DFT results

At the r2SCAN+rVV10 level, Zn2SeCl2 in P-4m2 shows a splitting between the top two valence bands at the VBM of 0.00 eV, a closest approach in energy of the next band to the lowest conduction band in the vicinity of the CBM of 0.39 eV, a minimum VB1–VB2 splitting over states near the VBM of 0.00 eV, an energy of the lowest opposite-spin conduction state above the conduction band minimum of 0.00 eV, an absolute VBM offset between spin channels of 0.00 eV and an average in-plane m$_{e}$* of 0.21 m_e.
At the r2SCAN level, Dy3WO6(BO3) in P63 (remark: without LO-TO splitting) shows a highest phonon wavenumber at q = 0 (without LO–TO splitting) of 1346 cm⁻¹.
According to r2SCAN, LiInO$_{2}$ in I4$_{1}$/amd, No. 141 has an atomic volume of 10.9 Å³/atom.
According to r2SCAN, ThRe2Ge2 in I4/mmm has a calculated band gap of 0.00 eV.
According to r2SCAN, CdBO$_{2}$F in Cmc2$_{1}$, No. 36 has a total magnetic moment per atom of 0.00 μ_B/atom.
According to r2SCAN+rVV10, GeAsTe2I in P3m1 has a formation energy of -0.08 eV atom⁻¹.
According to G0W0@r2SCAN, TlInCl$_{2}$ in P2$_{1}$/m, No. 11 has a calculated difference between the direct and fundamental G0W0 band gaps without excitonic effects of 0.13 eV.
At the DD-RSH-CAM with spin-orbit coupling level, InGa$_{3}$AsP$_{3}$ in Cm, No. 8 shows a calculated E$_{g}$^dir − E$_{g}$ (DD-RSH-CAM) of 0.00 eV.
According to LDA, CuF$_{3}$ in R$\bar{3}$c, No. 167 has a crystallographic density D$_{x}$ of 4.64 g/cm³.
At the r2SCAN level, GeTaN3 in C2/m shows a crystallographic density D$_{x}$ of 8.49 g/cm³, an E$_{hull}$ (compound itself excluded from the hull) of 89 meV/atom and an E$_{coh}$ of 5.91 eV atom⁻¹.
According to r2SCAN+rVV10, TaNCl in Pmmn has a formation energy of -1.42 eV atom⁻¹.
At the vdW-DF-cx level, InCl in Cmcm, No. 63 shows a total magnetic moment per atom of 0.00 μ_B/atom.